Computed values

gas-phase protolysis NbH3Cp2 + HCl → NbH3CpCl + CpH; ωB97M-V//ωB97X-D3(BJ) (remark: this method missed its lab check on transition metals' reaction enthalpies); enthalpy of reaction at 298 K: 83.2 kJ/mol; reaction Gibbs energy ΔrG at 100 °C and 1 bar: 61.6 kJ/mol; reaction Gibbs energy ΔrG at 200 °C and 1 bar: 56.1 kJ/mol; reaction Gibbs energy ΔrG at 300 °C and 1 bar: 50.8 kJ/mol; reaction Gibbs energy ΔrG at 400 °C and 1 bar: 45.6 kJ/mol
the gas-phase ligand exchange InH2(CH3) + SiH4 → InH3 + SiH3CH3; PW6B95-D3(BJ)//ωB97X-D3(BJ) (remark: not checked against measurements); enthalpy of reaction at 298 K: -19.8 kJ/mol
the gas-phase oxidative addition RhH(PF3)3 + SiH2Cl2 → RhH(SiH2Cl)Cl(PF3)3; ωB97M-V//ωB97X-D3(BJ) (remark: this method missed its lab check on transition metals' reaction enthalpies; the path may end in a higher isomer of the product); enthalpy of reaction at 298 K: -19.0 kJ/mol; reaction Gibbs energy ΔrG at 100 °C and 1 bar: 51.3 kJ/mol; reaction Gibbs energy ΔrG at 200 °C and 1 bar: 70.8 kJ/mol; reaction Gibbs energy ΔrG at 300 °C and 1 bar: 90.2 kJ/mol; reaction Gibbs energy ΔrG at 400 °C and 1 bar: 109.6 kJ/mol
gas-phase ligand exchange between BHBr2 and AlH3 to form BH2Br and AlH2Br; r2SCAN-D4//ωB97X-D3(BJ) (remark: not checked against measurements); enthalpy of reaction at 298 K: -83.9 kJ/mol
the gas-phase ligand exchange BBr3 + SiH2I2 → BBr2I + SiH2BrI; PBE0-D3(BJ)//ωB97X-D3(BJ) (remark: not checked against measurements); enthalpy of reaction at 298 K: 7.1 kJ/mol
gas-phase ligand exchange between IrH3F3 and AlH3 to form IrH4F2 and AlH2F; CCSD(T)//ωB97X-D3(BJ) (remark: not checked against measurements; a species has a lower, rearranged form; strong spin-orbit coupling is left out; a species is a high-lying quartet, not what would really form); enthalpy of reaction at 298 K: -207.9 kJ/mol
abstraction reaction In(CH3)3 + NH2 → In(CH2)(CH3)2 + NH3 in the gas phase; PBE0-D3(BJ)//ωB97X-D3(BJ); enthalpy of reaction at 298 K: -27.7 kJ/mol
protolytic elimination of HCl from NiCl2 + HI to form NiClI in the gas phase; CCSD(T)//ωB97X-D3(BJ) (remark: the same calculation in ωB97M-V missed its lab check on transition metals' reaction enthalpies); enthalpy of reaction at 298 K: -18.5 kJ/mol
gas-phase ligand exchange between TiI4 and In(CH3)3 to form Ti(CH3)I3 and In(CH3)2I; r2SCAN-D4//ωB97X-D3(BJ) (remark: not checked against measurements); enthalpy of reaction at 298 K: -26.3 kJ/mol
gas-phase formation of GeCl3SiCl3 and SiCl4 from GeCl4 and Si2Cl6 by silylation; ωB97M-V//ωB97X-D3(BJ) (remark: not checked against measurements); enthalpy of reaction at 298 K: -46.6 kJ/mol; reaction Gibbs energy ΔrG at 100 °C and 1 bar: -48.4 kJ/mol; reaction Gibbs energy ΔrG at 200 °C and 1 bar: -48.8 kJ/mol; reaction Gibbs energy ΔrG at 300 °C and 1 bar: -49.3 kJ/mol; reaction Gibbs energy ΔrG at 400 °C and 1 bar: -49.7 kJ/mol
formation of W(SiH2CH3)(CH3)5 from W(CH3)6 and SiH2 via gas-phase insertion; PBE0-D3(BJ)//ωB97X-D3(BJ) (remark: the same calculation in ωB97M-V missed its lab check on transition metals' reaction enthalpies); enthalpy of reaction at 298 K: -300.8 kJ/mol
gas-phase ligand exchange between Ti(CH3)Cl3 and Zn(C2H5)2 to form Ti(C2H5)Cl3 and Zn(C2H5)(CH3); PW6B95-D3(BJ)//ωB97X-D3(BJ) (remark: not checked against measurements); enthalpy of reaction at 298 K: -17.6 kJ/mol
vapor-phase conversion of RhCl(PF3) into RhH(CH3O)Cl(PF3) via CH3OH oxidative addition; PBE0-D3(BJ)//ωB97X-D3(BJ) (remark: the same calculation in ωB97M-V missed its lab check on transition metals' reaction enthalpies); enthalpy of reaction at 298 K: -37.4 kJ/mol
gas-phase ligand exchange between WCl5 and Al(C2H5)3 to form W(C2H5)Cl4 and Al(C2H5)2Cl; PBE0-D3(BJ)//ωB97X-D3(BJ) (remark: not checked against measurements; strong spin-orbit coupling is left out); enthalpy of reaction at 298 K: -95.9 kJ/mol
the gas-phase oxidative addition Ir(C2H4)(acac) + HI → IrH(C2H4)(acac)I, acac: acetylacetonate; ωB97M-V//ωB97X-D3(BJ) (remark: this method missed its lab check on transition metals' reaction enthalpies); enthalpy of reaction at 298 K: -224.2 kJ/mol; reaction Gibbs energy ΔrG at 100 °C and 1 bar: -167.2 kJ/mol; reaction Gibbs energy ΔrG at 200 °C and 1 bar: -151.7 kJ/mol; reaction Gibbs energy ΔrG at 300 °C and 1 bar: -136.2 kJ/mol; reaction Gibbs energy ΔrG at 400 °C and 1 bar: -120.8 kJ/mol
gas-phase reaction MoOCl4 + Si(CH3)(OSiH3)3 → Mo(OSi(OSiH3)3)(CH3)Cl4, second reactant: a molecular model of a methyl; surface modeled: a low-k organosilicate; ωB97M-V//ωB97X-D3(BJ) (remark: not checked against measurements; the new group bends back onto the metal, which a surface may not allow); enthalpy of reaction at 298 K: 10.3 kJ/mol; reaction Gibbs energy ΔrG at 100 °C and 1 bar: 84.3 kJ/mol; reaction Gibbs energy ΔrG at 200 °C and 1 bar: 104.9 kJ/mol; reaction Gibbs energy ΔrG at 300 °C and 1 bar: 125.3 kJ/mol; reaction Gibbs energy ΔrG at 400 °C and 1 bar: 145.7 kJ/mol